PbPoMnO<sub>6</sub> in #149, neutral Pb<sub>i</sub> center, calculated in a cell of 27 atoms / r2SCAN / net spin moment of the cell 7 μB / largest spin moment on one atom 2.711 μB
AlNb<sub>2</sub> in #140, neutral Vac<sub>Nb</sub> center, 24-atom host supercell, Nb-rich regime / PET-OMat-S (machine-learned potential) / formation energy 3.02 eV
(001)-oriented Al<sub>2</sub>Zn<sub>2</sub>Au<sub>5</sub> surface in #12, film 10.4 angstroms in thickness / r2SCAN (remark: doubtful: the cells may differ in a second way, such as a distortion that only some of them made, so their differences needn't come from the stated change) / surface energy 0.67 J/m2
Cu<sub>3</sub>RhMg<sub>4</sub> in #123, neutral Mg<sub>Cu</sub> center (site 1 of 3), calculated in a cell of 32 atoms / vdW-DF2 / density of states within about 0.4 eV of the Fermi level 0.384 states/eV per atom